compound; space group; case; observed; functional; remark; result
SiO2; P21/c; -3% biaxial strain in the (001) plane; unstrained SiO2 (phase not stated): band gap 9.0 eV (indirect); DFT-HSE06; -; calculated band gap 7.60 eV
Zr5Cr; No. 65; -; -; DFT-r2SCAN; doubtful: the cells may be in different spin or electronic states, so their differences needn't come from the stated change; volume 21.9 Å³ per atom
Rh2Al2Si; P-3m1; on the lattice of Co2Al2Si; -; SCAN; -; density of states within about 0.2 eV of the Fermi level 0.322 states/eV per atom
CsHI2; I4/mcm; -1.5% uniaxial strain along [100]; -; DFT (LDA); -; volume 37.4 Å³ per atom